Computed values

[r²SCAN] 3C polytype of SiC (F-43m) with aluminum substituting for 3.12% of the silicon at a dopant density of 1.5×10²¹ cm⁻³, neutral dopants arranged periodically, cell fixed to the undoped r2SCAN cell (remark: the same calculation in HSE06 missed its lab check): change from spin-orbit coupling in the optical effective mass (undoped host with as many holes in rigid bands) = 0.0 %
[r²SCAN] In-doped Ge (Fd-3m, 3.12 at.% substitutional In, 1.4×10²¹ cm⁻³), periodic array of neutral dopants, at the undoped r2SCAN lattice, conduction band edge taken at L (remark: the same calculation in HSE06 missed its lab check): change from spin-orbit coupling in the optical effective mass (undoped host with as many holes in rigid bands) = 9 %
[r²SCAN] Si₃Ge (P-4m2) containing 1.5×10²¹ Bi atoms/cm³ in place of 12.5% of the Ge atoms, ordered alloy, periodic dopants in charge state q = 0, undoped lattice parameters from r2SCAN (remark: the same calculation in HSE06 missed its lab check): change from spin-orbit coupling in the optical effective mass (undoped host with as many electrons in rigid bands) = 0.0 %
[r²SCAN] heavily bromine-doped ZnO (P63mc, 6.25% of the oxygen replaced, 2.6×10²¹ dopant atoms/cm³), neutral dopants arranged periodically, cell fixed to the undoped r2SCAN cell (remark: the same calculation in HSE06 missed its lab check): change from spin-orbit coupling in the optical effective mass (undoped host with as many electrons in rigid bands) = 0.0 %